Computed values

Compound & expt. & Functional & Result \\
\hline
rhombohedral GeTe (11-20)/trigonal SiO$_2$ (10-11) heterojunction, fit 2 & - & r2SCAN+rVV10 with HSE06 band edges & VBO (GeTe − SiO$_2$) 4.29 eV; CBO (GeTe − SiO$_2$) -2.87 eV \\
Pb$_2$OClF (010)/GaAs (100) heterojunction & - & r2SCAN+rVV10 with HSE06 band edges & VBO (Pb$_2$OClF − GaAs) -1.68 eV; CBO (Pb$_2$OClF − GaAs) 0.346 eV \\
YPtSb (110)/NaYS$_2$ (10-14) heterojunction & - & r2SCAN+rVV10 with HSE06 band edges & VBO (YPtSb − NaYS$_2$) 2.75 eV; CBO (YPtSb − NaYS$_2$) 0.210 eV \\
P-4m2 AlInAs2(100) [zincblende (110)] on I4/mmm Na2HgO2(110) & - & r2SCAN+rVV10 with HSE06 band edges & VBO (AlInAs$_2$ − Na$_2$HgO$_2$) 2.95 eV; CBO (AlInAs$_2$ − Na$_2$HgO$_2$) 1.56 eV \\
BaSrTi$_2$O$_6$ (100) [perovskite (110)]/Si (100) heterojunction, fit 4 & - & r2SCAN+rVV10 with HSE06 band edges & VBO (BaSrTi$_2$O$_6$ − Si) -2.88 eV; CBO (BaSrTi$_2$O$_6$ − Si) -0.694 eV \\
InSe (0001) [P-6m2]/CaMg$_2$N$_2$ (0001) heterojunction & - & r2SCAN+rVV10 with HSE06 band edges & VBO (InSe − CaMg$_2$N$_2$) -0.785 eV; CBO (InSe − CaMg$_2$N$_2$) -2.99 eV \\
Mg$_2$Si (111)/Si (111) heterojunction & Mg2Si on Si: Schottky barrier for electrons 0.52 eV (heavily doped n-type, annealed 300 C, contact resistivity versus doping) & r2SCAN+rVV10 with HSE06 band edges & VBO (Mg$_2$Si − Si) 0.118 eV; CBO (Mg$_2$Si − Si) -0.460 eV \\
Fm-3m SrO(100) on F-43m ZnTe(110) & - & r2SCAN+rVV10 with HSE06 band edges & VBO (SrO − ZnTe) -1.04 eV; CBO (SrO − ZnTe) 1.70 eV \\
TlInS$_2$ (10-10)/Cu$_2$WS$_4$ (001) heterojunction & - & r2SCAN+rVV10 with HSE06 band edges & VBO (TlInS$_2$ − Cu$_2$WS$_4$) 1.44 eV; CBO (TlInS$_2$ − Cu$_2$WS$_4$) -0.0741 eV \\
BeO$_2$H$_2$ (011)/PbSe (100) heterojunction & - & r2SCAN+rVV10 with HSE06 band edges & VBO (BeO$_2$H$_2$ − PbSe) -4.38 eV; CBO (BeO$_2$H$_2$ − PbSe) 2.92 eV \\
Sr$_2$Si (100)/Fe$_2$O$_3$ (10-11) heterojunction & - & r2SCAN+rVV10 with HSE06 band edges & VBO (Sr$_2$Si − Fe$_2$O$_3$) 2.34 eV; CBO (Sr$_2$Si − Fe$_2$O$_3$) -0.307 eV \\
LuNiSb (110)/Si (110) heterojunction & - & r2SCAN+rVV10 with HSE06 band edges & VBO (LuNiSb − Si) 0.481 eV; CBO (LuNiSb − Si) -0.291 eV \\
MgAl$_2$C$_2$ (0001)/ZnO (0001)B heterojunction, fit 3 & - & r2SCAN+rVV10 with HSE06 band edges & VBO (MgAl$_2$C$_2$ − ZnO) 2.16 eV; CBO (MgAl$_2$C$_2$ − ZnO) 2.17 eV \\
LiNbO$_2$ (0001)/Ba$_2$OTe (001) heterojunction & - & r2SCAN+rVV10 with HSE06 band edges & VBO (LiNbO$_2$ − Ba$_2$OTe) 1.14 eV; CBO (LiNbO$_2$ − Ba$_2$OTe) 1.08 eV \\
P4/nmm NaMgAs(001) on P3121 Te(10-10) & - & r2SCAN+rVV10 with HSE06 band edges & VBO (NaMgAs − Te) -0.298 eV; CBO (NaMgAs − Te) 1.05 eV \\
Pn-3m Cu2O(110) on P4/nmm PbBrF(001) & - & r2SCAN+rVV10 with HSE06 band edges & VBO (Cu$_2$O − PbBrF) 2.79 eV; CBO (Cu$_2$O − PbBrF) 1.48 eV \\
AlAs (100)/BaSnO$_3$ (100) heterojunction, fit 3 & - & r2SCAN+rVV10 with HSE06 band edges & VBO (AlAs − BaSnO$_3$) 2.60 eV; CBO (AlAs − BaSnO$_3$) 1.99 eV \\
ThSe$_2$ (001)/SrMg$_2$As$_2$ (0001) heterojunction & - & r2SCAN+rVV10 with HSE06 band edges & VBO (ThSe$_2$ − SrMg$_2$As$_2$) -0.193 eV; CBO (ThSe$_2$ − SrMg$_2$As$_2$) -1.00 eV \\
CaMg$_2$Sb$_2$ (10-11)/Ca$_3$V$_2$O$_8$ (100) heterojunction & - & r2SCAN+rVV10 with HSE06 band edges & VBO (CaMg$_2$Sb$_2$ − Ca$_3$V$_2$O$_8$) 4.49 eV; CBO (CaMg$_2$Sb$_2$ − Ca$_3$V$_2$O$_8$) 0.664 eV \\
Na$_4$OI$_2$ (001)/InP (110) heterojunction & - & r2SCAN+rVV10 with HSE06 band edges & VBO (Na$_4$OI$_2$ − InP) -0.234 eV; CBO (Na$_4$OI$_2$ − InP) 2.11 eV \\
CaO (100)/Ca$_4$P$_2$O (001) heterojunction & - & r2SCAN+rVV10 with HSE06 band edges & VBO (CaO − Ca$_4$P$_2$O) -2.14 eV; CBO (CaO − Ca$_4$P$_2$O) 1.13 eV \\
Ca$_2$Si (001)/TlF (100) heterojunction & - & r2SCAN+rVV10 with HSE06 band edges & VBO (Ca$_2$Si − TlF) 2.99 eV; CBO (Ca$_2$Si − TlF) 0.173 eV \\
Fm-3m LiF(100) on P-3m1 CaZn2P2(0001) & - & r2SCAN+rVV10 with HSE06 band edges & VBO (LiF − CaZn$_2$P$_2$) -5.62 eV; CBO (LiF − CaZn$_2$P$_2$) 4.73 eV \\
MgB$_4$ (101)/Rb$_2$P$_3$ (011) heterojunction & - & r2SCAN+rVV10 with HSE06 band edges & VBO (MgB$_4$ − Rb$_2$P$_3$) 0.851 eV; CBO (MgB$_4$ − Rb$_2$P$_3$) 0.168 eV \\